KScV₃O₅ in P2/m, No. 10 was studied in r2SCAN+U, where its density equals 4.58 g/cm³ and its energy above competing phases equals 34 meV/atom.
Tm₄MgS₇ in P6₃, No. 173 was studied in DFT-r2SCAN, where its density equals 5.36 g/cm³ and its energy above competing phases equals 59 meV/atom.
Rb₂SiH₆ in Fm-3m, No. 225 was studied in DFT-r2SCAN, where its density equals 2.55 g/cm³, its energy above competing phases equals -53 meV/atom and its cohesive energy equals 2.50 eV/atom.
GeSi₂O₆ in I2₁2₁2₁, No. 24 was studied in DFT-r2SCAN, where its density equals 2.75 g/cm³, its energy above competing phases equals 36 meV/atom and its cohesive energy equals 5.95 eV/atom.
MgMn2As2 in Cm was studied in DFT-r2SCAN, where its density equals 4.70 g/cm³, its energy above competing phases equals 98 meV/atom and its cohesive energy equals 3.25 eV/atom.
C2Cl6 in C2/m was studied in r2SCAN+rVV10, where its density equals 2.26 g/cm³, its energy above competing phases equals -6 meV/atom and its cohesive energy equals 3.21 eV/atom.
Within DFT-r2SCAN, V₃W₂Os₃ in R-3m, No. 166 is found to have a density of 15.91 g/cm³, a cohesive energy of 6.96 eV/atom and a states at Fermi level of 0.75 per eV per atom.
BaAlBO₄ in Cm, No. 8 was studied in DFT-r2SCAN, where its density equals 4.19 g/cm³, its energy above competing phases equals 24 meV/atom and its cohesive energy equals 6.40 eV/atom.